First-principles data

Compound	Symmetry	System	Theory	Remark	Result
rhombohedral AlLaO3	R-3c	F(O)-H(i) complex, charge 0, atom: O with 2 Al at 1.87 to 1.94 Å and 4 La at 2.34 to 3.15 Å, 2.1 Å from the defect	r²SCAN	-	ground-state partial charge on oxygen from Bader analysis -1.51 e; Bader charge difference Δq of O (defective minus pristine crystal) 0.04 e
amorphous Al2O3 between TiN(001) electrodes with 5.2 more O per nm²	-	O atom (bonded to 3 Al at 1.73 to 1.90 Å; 2.8 Å from the defect's centre; 3.5 Å into the amorphous Al2O3 from the electrode's outer plane) at interstitial O (1.7 Å into the amorphous Al2O3 from the electrode's outer plane) in a stack	r²SCAN	one small model of the interface; the stack has a lower, rebuilt form; includes a wider rearrangement of the stack; atoms move off their sites	Bader atomic charge QB(O) in the electronic ground state -1.71 e; screening charge (electrons gained) on the core-hole atom in bands within roughly 1 eV of EF 0.00
zinc-blende InP	F-43m	Be(In)-O(P) complex, charge 0, atom: O with 3 In at 2.18 Å, part of the defect	r²SCAN	-	ground-state partial charge on oxygen from Bader analysis -1.12 e
pristine Ru(0001)	-	O atom (bonded to C, and to Ru of the surface; one of 2 alike) of intact adsorbed Co(CO)3(NO), surface concentration Γ = 0.99 nm⁻²	r2SCAN on r2SCAN+rVV10 geometries	partly dissociated, with a bond stretched by over 18%	Bader effective charge of oxygen in the ground state -1.13 e; O Bader charge (core-hole state, incl. hole charge) -0.76 e; gain in QTAIM electron population of the adsorbate due to the core hole (exaggerates the charge transfer) 0.86
clean m-ZrO2(001)	-	surface O atom (bonded to 3 Zr; 2.6 Å below the adsorbate-free surface's top heavy atom) beside reacted MoO2Cl2 (split into ClMoO2 (on O and Zr) and Cl (on Zr)), surface concentration Γ = 0.93 nm⁻²	r2SCAN on r2SCAN+rVV10 geometries	the surface is metastable, as it has a lower form; other products may be lower	Bader effective charge of oxygen in the ground state -1.32 e; O Bader charge (core-hole state, incl. hole charge) -0.81 e
HfZrO4	Pc	Ga on Hf's site next to Y on Zr's site, polar orthorhombic phase, Hf and Zr in alternate (001) planes, charge 0	r²SCAN	-	net Bader charge of one oxygen atom located 1.2 Å from the centre of the defect -1.35 e; net Bader charge of one oxygen atom located 1.5 Å from the centre of the defect -0.77 e; net Bader charge of one oxygen atom located 2.0 Å from the centre of the defect -0.71 e; mean Bader charge on 2 O atoms at 2.7 Å from the defect centre -1.33 e; net Bader charge of one oxygen atom located 2.8 Å from the centre of the defect -1.33 e; net Bader charge of one oxygen atom located 3.0 Å from the centre of the defect -1.36 e
pristine Rh(111)	-	O atom (in CH2O; bonded to C, and to 2 Rh of the surface) of the adsorbed product of the step OMe* → H2C=O* + H* (earlier: OMe is adsorbed alone), surface concentration Γ = 1.01 nm⁻²	r2SCAN on r2SCAN+rVV10 geometries	the product may have lower forms	Bader effective charge of oxygen in the ground state -0.99 e; O Bader charge (core-hole state, incl. hole charge) -0.70 e; gain in QTAIM electron population of the adsorbate due to the core hole (exaggerates the charge transfer) 0.77
clean In2O3(111) (bixbyite, space group Ia-3)	-	surface O atom (bonded to 2 In, and to O of the adsorbate; 0.2 Å above the adsorbate-free surface's top heavy atom) beside adsorbed atomic O, surface concentration Γ = 0.56 nm⁻²	r2SCAN on r2SCAN+rVV10 geometries	a bond of the surface opens	Bader effective charge of oxygen in the ground state -0.71 e; O Bader charge (core-hole state, incl. hole charge) -0.42 e
hydroxylated monoclinic HfO2(-111) surface (2.3 terminal OH/nm², 2.3 bridging OH/nm²)	-	surface O atom (bonded to Hf, and to W of the adsorbate; 0.2 Å above the adsorbate-free surface's top heavy atom) beside reacted WCl6 (split into Cl5W (on Hf and O) and Cl (on Hf)), surface concentration Γ = 0.76 nm⁻²	r2SCAN on r2SCAN+rVV10 geometries	other products may be lower; less sure, as electrons probably drifted into a level that the hole pulls down	O Bader charge (core-hole state, incl. hole charge) -0.67 e
bare Cu(100)	-	O atom (in OH; bonded to H, and to 4 Cu of the surface) of the adsorbed product of the step H2O → OH* + H* (H2O dissociates at a bond to H), coverage 0.99 per nm²	r2SCAN on r2SCAN+rVV10 geometries	the product may have lower forms	Bader effective charge of oxygen in the ground state -1.27 e; O Bader charge (core-hole state, incl. hole charge) -0.89 e; gain in QTAIM electron population of the adsorbate due to the core hole (exaggerates the charge transfer) 0.46
cubic Y2O3	Ia-3	Ni on Y's site, charge +1, on the Y site with 6 O at 2.28 Å, atom: O with 1 Ni at 1.99 Å and 3 Y at 2.33 to 2.36 Å, 2.0 Å from the defect	r²SCAN	-	ground-state partial charge on oxygen from Bader analysis -1.25 e; Bader charge difference Δq of O (defective minus pristine crystal) 0.22 e
hydroxylated wurtzite ZnO(0001) surface with 5.6 OH per nm² in bridge sites	-	surface O atom (bonded to Zn, and to C of the adsorbate; accepting an H bond from O; 0.6 Å above the adsorbate-free surface's top heavy atom) beside intact adsorbed CO, surface concentration Γ = 0.92 nm⁻²	r2SCAN on r2SCAN+rVV10 geometries	the slab has an unscreened polarization field; a bond of the surface opens	Bader effective charge of oxygen in the ground state -1.25 e; O Bader charge (core-hole state, incl. hole charge) -0.75 e
α-cristobalite SiO2(101) with 4.9 single silanols per nm²	-	surface O atom (bonded to Si, and to Cu of the adsorbate; 0.3 Å below the adsorbate-free surface's top heavy atom) beside the adsorbed product of the step O-Cu(hfac)* + N2H4 → O-Cu(NHNH2)* + Hhfac (earlier: Cu(hfac)2 binds at O-H and loses hfac as Hhfac), coverage 0.61 per nm²	r2SCAN on r2SCAN+rVV10 geometries	the product may have lower forms	Bader effective charge of oxygen in the ground state -1.46 e; O Bader charge (core-hole state, incl. hole charge) -0.84 e
pristine W(110)	-	O atom (bonded to C, and to W of the surface) of intact adsorbed RuCpEt(CO)2, surface concentration Γ = 0.88 nm⁻²	r2SCAN on r2SCAN+rVV10 geometries	-	Bader effective charge of oxygen in the ground state -1.18 e; O Bader charge (core-hole state, incl. hole charge) -0.78 e; gain in QTAIM electron population of the adsorbate due to the core hole (exaggerates the charge transfer) 0.85
OH/H-terminated Si(100)-(2×1) (one of each per dimer, all OH on the same side of the dimer row)	-	surface O atom (bonded to H and Si, and to Al of the adsorbate; donating an H bond to O; level with the adsorbate-free surface's top heavy atom) beside intact adsorbed AlMeCl2, surface concentration Γ = 0.85 nm⁻²	r2SCAN on r2SCAN+rVV10 geometries	the surface is metastable, as it has a lower form	Bader effective charge of oxygen in the ground state -1.61 e; O Bader charge (core-hole state, incl. hole charge) -0.98 e
hydroxylated hexagonal La2O3(0001), with 10.0 OH per nm²	-	surface O atom (bonded to H and 2 La; accepting an H bond from O, donating an H bond to Cl; level with the adsorbate-free surface's top heavy atom) beside reacted SiHCl3 (split into Cl2HSi (on O) and Cl (on La)), coverage 0.83 per nm²	r2SCAN on r2SCAN+rVV10 geometries	one of several forms of this termination; the surface is metastable, as it has a lower form; other products may be lower	Bader effective charge of oxygen in the ground state -1.35 e
fluorinated (101) surface of anatase TiO2 carrying 5.2 terminal (singly bonded) and 5.2 bridging F per nm²	-	O atom (bonded to C, and to Ti of the surface) of intact adsorbed acetic acid, surface concentration Γ = 0.86 nm⁻²	r2SCAN on r2SCAN+rVV10 geometries	-	Bader effective charge of oxygen in the ground state -1.20 e; O Bader charge (core-hole state, incl. hole charge) -0.71 e; gain in QTAIM electron population of the adsorbate due to the core hole (exaggerates the charge transfer) 0.19
amorphous InGaZnO4 surface at a coverage of 6.9 OH per nm²	-	surface O atom (bonded to Ga, and to W of the adsorbate; 0.5 Å below the adsorbate-free surface's top heavy atom) beside the adsorbed product of the step O-H* + O-W(NtBu)2(NMe2)* → (O)2W(NtBu)2* + HNMe2 (earlier: W(NtBu)2(NMe2)2 binds at O-H and loses NMe2 as HNMe2), surface concentration Γ = 0.86 nm⁻²	r2SCAN on r2SCAN+rVV10 geometries	one small patch, and a learned potential made the glass; the surface is metastable, as it has a lower form; the product may have lower forms	Bader effective charge of oxygen in the ground state -1.19 e; O Bader charge (core-hole state, incl. hole charge) -0.73 e
AlN(10-10) (clean surface)	-	O atom (in C4H10AlO; bonded to C and Al, and to Al of the surface) of reacted AlMe2(OiPr) (split into C4H10AlO (on Al and N) and CH3 (on Al)), surface concentration Γ = 0.59 nm⁻²	r2SCAN on r2SCAN+rVV10 geometries	other products may be lower	Bader effective charge of oxygen in the ground state -1.45 e; O Bader charge (core-hole state, incl. hole charge) -0.85 e; gain in QTAIM electron population of the adsorbate due to the core hole (exaggerates the charge transfer) 0.17
beta-Ga2O3	-	Al(Ga)-Sn(Ga) complex, +1 charge state, on the gallium site with 6 oxygen neighbors between 1.94 and 2.07 Å	r²SCAN	-	net Bader charge of one oxygen atom located 1.2 Å from the centre of the defect -1.38 e; net Bader charge of one oxygen atom located 1.4 Å from the centre of the defect -1.37 e; mean Bader charge on 2 O atoms at 2.4 Å from the defect centre -1.39 e; net Bader charge of one oxygen atom located 2.5 Å from the centre of the defect -1.30 e; net Bader charge of one oxygen atom located 2.6 Å from the centre of the defect -1.31 e; net Bader charge of one gallium atom located 2.7 Å from the centre of the defect 1.99 e
pristine Pt(111)	-	O atom (bonded to C; O-C 1.17 Å; one of 3 alike) of intact adsorbed Mo(CO)6, surface concentration Γ = 0.94 nm⁻²	r2SCAN on r2SCAN+rVV10 geometries	at best metastable, as a reacted form is lower	Bader effective charge of oxygen in the ground state -1.13 e; O Bader charge (core-hole state, incl. hole charge) -0.73 e; gain in QTAIM electron population of the adsorbate due to the core hole (exaggerates the charge transfer) 0.86
OH/H-terminated Ge(100)-(2×1) (one of each per dimer, all OH on the same side of the dimer row)	-	surface O atom (bonded to H and Ge, and to In of the adsorbate; 0.3 Å above the adsorbate-free surface's top heavy atom) beside reacted InMe3 (split into C2H6In (on O) and CH3 (on Ge)), surface concentration Γ = 0.78 nm⁻²	r2SCAN on r2SCAN+rVV10 geometries	other products may be lower	Bader effective charge of oxygen in the ground state -1.27 e; O Bader charge (core-hole state, incl. hole charge) -0.81 e
pristine Ta(110)	-	O atom (bonded to C, and to 3 Ta of the surface) of intact adsorbed HCOOH, surface concentration Γ = 0.81 nm⁻²	r2SCAN on r2SCAN+rVV10 geometries	-	Bader effective charge of oxygen in the ground state -1.25 e; O Bader charge (core-hole state, incl. hole charge) -0.79 e; gain in QTAIM electron population of the adsorbate due to the core hole (exaggerates the charge transfer) 0.56
zircon (ZrSiO4)	-	P(Si)-Y(Zr) complex, charge state 0	r²SCAN	-	mean Bader charge on 2 O atoms at 1.3 Å from the defect centre -1.51 e; mean Bader charge on 2 O atoms at 2.4 Å from the defect centre -1.51 e; mean Bader charge on 2 O atoms at 2.8 Å from the defect centre -1.49 e; mean Bader charge on 2 O atoms at 2.9 Å from the defect centre -1.50 e; mean Bader charge on 2 O atoms at 3.7 Å from the defect centre -1.50 e; net Bader charge of one silicon atom located 4.5 Å from the centre of the defect 3.19 e
bare β-Si3N4(10-10)	-	O atom (bonded to H and C, and to Si of the surface) of intact adsorbed MeOH, coverage 0.76 per nm²	r2SCAN on r2SCAN+rVV10 geometries	-	Bader effective charge of oxygen in the ground state -1.38 e; O Bader charge (core-hole state, incl. hole charge) -0.85 e; gain in QTAIM electron population of the adsorbate due to the core hole (exaggerates the charge transfer) 0.17
corundum (Al2O3)	-	Mg(Al)-Cu(i) complex, charge state 0	r²SCAN	-	mean Bader charge on 3 O atoms at 1.8 Å from the defect centre -1.63 e; mean Bader charge on 3 O atoms at 2.7 Å from the defect centre -1.66 e; mean Bader charge on 3 O atoms at 2.8 Å from the defect centre -1.64 e; mean Bader charge on 3 Al atoms at 3.1 Å from the defect centre 2.52 e; net Bader charge of one aluminum atom located 3.3 Å from the centre of the defect 2.50 e; net Bader charge of one aluminum atom located 3.6 Å from the centre of the defect 2.52 e
pristine Ni(111)	-	O atom (in C5MoO5; bonded to C, and to Ni of the surface; one of 2 alike) of reacted Mo(CO)6 (split into C5MoO5 (on Ni) and CO (on Ni)), surface concentration Γ = 1.20 nm⁻²	r2SCAN on r2SCAN+rVV10 geometries	other products may be lower	Bader effective charge of oxygen in the ground state -1.12 e; O Bader charge (core-hole state, incl. hole charge) -0.76 e; gain in QTAIM electron population of the adsorbate due to the core hole (exaggerates the charge transfer) 0.90; peak-to-peak variation of the initial-state oxygen 1s shift among like atoms 0.11 eV